Computed values

| crystal | space group | case | functional | remark | κ$_L$ reduction at 300 K [%] | defect contribution to the thermal resistivity at 300 K [m K/kW] |
|---|---|---|---|---|---|---|
| 3C-SiC | - | Ca-for-C substitution, charge state +2, off-center Ca, free-carrier scattering neglected, defect concentration 1×10²⁰ cm⁻³ | r2SCAN + T-matrix and Boltzmann transport | this method missed its lab check on dopants that give free carriers; the defect's scattering is probably a little low; may not be converged in the phonon mesh | 62 | 3.3 |
| rutile GeO$_2$ | - | vacant O lattice site, direction-averaged, at a neutral defect density of 1e20 cm^-3 | r2SCAN + T-matrix and Boltzmann transport | this method missed its lab check; a lower structure may have been missed; this charge state may not be the stable one | 31 | 8.3 |
| zinc-blende BP | - | H-for-P substitution, charge state +2, off-center H, free-carrier scattering neglected, defect concentration 1×10²⁰ cm⁻³ | PBEsol (partly with r2SCAN force constants) + T-matrix and Boltzmann transport | the same calculation in r2SCAN missed its lab check on dopants that give free carriers; from a small supercell, whose images affect the defect strongly | 74 | 5.8 |
| ZnTe | F$\bar{4}$3m | Ga-for-Zn substitution, 1×10²⁰ cm⁻³ of defects in the +1 charge state, neglecting phonon-carrier scattering | r2SCAN + T-matrix and Boltzmann transport | this method missed its lab check on dopants that give free carriers; the defect's scattering is probably a little low | 5.3 | 3.1 |